An In atom (bonded to 5 O; 2.61 Å from the defect) at interstitial H (charge +1; as a hydroxyl; nearest metals In at 2.6 Å, In at 2.7 Å, In at 2.7 Å, Zn at 2.8 Å and In at 2.9 Å) in amorphous indium zinc oxide with an atomic In:Zn ratio of 2:1 was studied in r²SCAN (remark: not checked against measurements; a learned potential made the glass; includes a lasting rearrangement of the glass; without the cell's charged background, about 0.2 eV higher per unit of positive charge; with the core hole its sign may differ), where its initial-state In 1s core-level shift (CLS) from the mean In binding energy in the defect-free film equals 0.11 eV and its In 1s binding energy shift in the initial-state approximation, relative to the same atom without the defect equals -0.04 eV. SiHI2 adsorbed on Si-terminated TaSi2(10-12) precovered with 9.2 Cl per nm² (1.53 nm² surface supercell) was studied in rev-vdW-DF2 (remark: the surface itself rearranges; the layer rearranges into a higher form than its reference, and a lower one may exist; the layer has a lower arrangement that the search missed; may include a further rebuilding of the surface; the layer is metastable), where its Bader charge on the adsorbate (net) equals 0.10 e, its adsorption-induced work function change equals -0.08 eV and its largest harmonic frequency of the adsorbed species equals 2185 cm-1. the reaction CoCp(CO)2* → Co(CO)2* + (Cp)* on Co/Si-terminated CoSi(100) precovered with 14.1 Si per nm² (1.56 nm² surface supercell) was studied in rev-vdW-DF2 (remark: the barrier may be too high, as the path starts above the reactants' lowest state; the surface itself rearranges; DFT didn't follow the whole path), where its Co–C distance in the transition state, breaking bond equals 2.00 angstrom, its imaginary frequency of the transition state (magnitude, rigid slab) equals 74 cm-1, its net adsorbate charge at the transition state from Bader analysis equals -1.26 e and its ZPE(TS) − ZPE(reactant state) equals -0.06 eV. Within RPBE on rescaled r2SCAN geometries, an unsupported nanowire of diameter 0.76 nm with its axis along [100], made of Cu3Al in Pmmn (16 atoms per axial period (Al4Cu12), setting with b longer than a) (remark: this method missed its lab check on elements' work functions) is found to have a workfunction ϕ of 4.38 eV.